First-principles data

Q: What does r²SCAN give for C-for-Si substitution at the Σ5 (310)[001] STGB of fluorite NiSi2 (substituting for Si 0.2 Å from the boundary plane, one solute atom per 0.92 nm²) (remark: not checked against measurements; the solute relaxes over 1 Å off that site)?
A: The segregation energy E_seg (zero: solute substituting in bulk NiSi2, negative: bound) is -1.05 eV.